Computed values

At the ωB97M-V//ωB97X-D3(BJ) level, gaseous As(OMe)3 (name: trimethoxyarsine) (remark: not checked against measurements) shows a vertical ionization energy of 9.63 eV and an adiabatic ionization energy (AIE) of 9.02 eV. According to B2GP-PLYP-D3(BJ)//ωB97X-D3(BJ), gaseous RuF3(OH) (name: trifluoro(hydroxo)ruthenium) (remark: not checked against measurements; a ground state's spin is unsure) has a vertical ionization energy of 12.08 eV, an adiabatic ionization energy (AIE) of 10.39 eV, a VEA of 3.63 eV and an adiabatic electron affinity (EA_a) of 3.97 eV. According to PBE0-D3(BJ)//ωB97X-D3(BJ), gaseous CHClBrI (name: bromochloroiodomethane) has a vertical ionization energy of 9.53 eV. At the r2SCAN-D4//ωB97X-D3(BJ) level, gaseous ZrCl2(NEtMe) (name: dichloro(ethylmethylamido)zirconium) (remark: not checked against measurements) shows a vertical ionization energy of 6.83 eV, an adiabatic ionisation energy to the rearranged cation of 6.54 eV, a VEA of 0.55 eV, an adiabatic electron affinity (EA_a) of 0.62 eV and an anion VDE of 0.66 eV. According to ωB97M-V//ωB97X-D3(BJ), gaseous n-C6H14 (name: hexane) has a vertical ionization energy of 10.86 eV and an adiabatic ionization energy (AIE) of 9.87 eV. According to CCSD(T)//ωB97X-D3(BJ), gaseous TeH(SH) (name: hydrido(sulfanyl)tellurium) (remark: not checked against measurements) has a vertical ionization energy of 8.89 eV, an adiabatic ionization energy (AIE) of 8.44 eV, a VEA of 0.08 eV, an adiabatic electron affinity (EA_a) of 1.03 eV and an anion VDE of 1.81 eV. At the r2SCAN-D4//ωB97X-D3(BJ) level, gaseous FeI(CO)2 (name: dicarbonyliodoiron) (remark: not checked against measurements) shows a vertical ionization energy of 8.26 eV, an adiabatic ionization energy (AIE) of 8.10 eV and an adiabatic electron affinity (EA_a) of 2.65 eV. At the B2GP-PLYP-D3(BJ)//ωB97X-D3(BJ) level, gaseous Mo(allyl)(CO)2 (name: (allyl)dicarbonylmolybdenum) (remark: not checked against measurements; a ground state's spin is unsure) shows a vertical ionization energy of 7.40 eV, an adiabatic ionization energy (AIE) of 6.71 eV, a VEA of 1.71 eV and an adiabatic electron affinity (EA_a) of 2.05 eV. According to PBE0-D3(BJ)//ωB97X-D3(BJ), gaseous NbCl2 (name: niobium dichloride) (remark: not checked against measurements) has a vertical ionization energy of 8.33 eV, an adiabatic ionization energy (AIE) of 8.05 eV and a VEA of 1.04 eV. According to PBE0-D3(BJ)//ωB97X-D3(BJ), gaseous GeS (name: germanium monosulfide) has a vertical ionization energy of 10.17 eV. According to PBE0-D3(BJ)//ωB97X-D3(BJ), gaseous Mg(SMe)2 (name: bis(methanethiolato)magnesium) (remark: not checked against measurements) has a vertical ionization energy of 8.32 eV, an adiabatic ionization energy (AIE) of 8.26 eV, a VEA of 0.20 eV, an adiabatic electron affinity (EA_a) of 0.97 eV and an anion VDE of 1.62 eV. According to B2GP-PLYP-D3(BJ)//ωB97X-D3(BJ), gaseous MoPhF5 (name: pentafluoro(phenyl)molybdenum) (remark: not checked against measurements) has a vertical ionization energy of 9.89 eV, an adiabatic ionisation energy to the rearranged cation of 8.27 eV, a VEA of 3.10 eV, an adiabatic electron affinity (EA_a) of 3.72 eV and an anion VDE of 4.11 eV.